Computed values

r2SCAN+rVV10 run on WMoS2Se2, ultrathin sheet, biaxially strained in plane by +1.6% (remark: doubtful) finished: electron affinity (EA) = 4.1 eV
DFT (PBEsol) run on ordered PbS0.5Se0.5, ultrathin sheet, +2% uniaxial strain along the shortest lattice vector (remark: doubtful) finished: electron affinity (EA) = 3.3 eV
r2SCAN meta-GGA run on HfTiS2Se2, sheet, +0.8% uniaxial strain along a shortest lattice vector finished: electron affinity (EA) = 5.4 eV
DFT-LDA run on HgBr2, sheet finished: electron affinity (EA) = 4.9 eV
HSE06@PBE run on AlGa5Se6, sheet, +1.5% biaxial strain in its plane (remark: doubtful) finished: electron affinity (EA) = 3.8 eV
DFT (PBE) run on ZnCdP2S6, ultrathin sheet, biaxially strained in plane by -2% finished: electron affinity (EA) = 3.8 eV
PBE+D3(BJ) run on ordered Cd0.5Hg0.5Br2, ultrathin sheet, +1.6% in-plane uniaxial strain perpendicular to the shortest lattice vector finished: electron affinity (EA) = 4.9 eV
MS2 run on vanadium disulfide, ultrathin sheet, +3% in-plane uniaxial strain perpendicular to the shortest lattice vector finished: electron affinity (EA) = 5.9 eV
PBEsol+SOC run on WSe2, sheet finished: electron affinity (EA) = 3.6 eV
r2SCAN meta-GGA run on ZnPbCl6, sheet finished: electron affinity (EA) = 6.2 eV
vdW-DF-C09 run on SnBi2Te4, ultrathin sheet finished: electron affinity (EA) = 4.3 eV
HSE06@PBE run on CaCl2, sheet, +1.5% uniaxial strain in its plane, at right angles to a shortest lattice vector finished: electron affinity (EA) = 1.6 eV
DFT-LDA run on HfPtSe2Te2, ultrathin sheet (remark: doubtful) finished: electron affinity (EA) = 4.8 eV
HSE03 run on SnSSe, ultrathin sheet (remark: doubtful) finished: electron affinity (EA) = 5.2 eV
DFT (PBEsol) run on GeSb2S4, ultrathin sheet, biaxially strained in plane by +0.5% (remark: doubtful) finished: electron affinity (EA) = 5.1 eV
RPBE run on PtZrTiS6, sheet, +3% biaxial strain in its plane finished: electron affinity (EA) = 5.3 eV